According to GGA-PBEsol, tetragonal Ga2AlTe4 (space group I-42m, no. 121) has a density of states N(E) averaged over approximately E_F ± 0.4 eV of 0.385 states/eV per atom and a maximum zone-centre phonon frequency ω_max of the modelled cell of 304.3 cm^-1.